Calculated properties

DFT-PBEsol run on AuNiIn8 (C222, no. 21) finished: volume = 23.2 A^3/atom